LDA predicts that MnNBr in P-6m2, #187 (at 2 GPa) (remark: not the ground state) has a magnetization M of 1.33 μB per atom.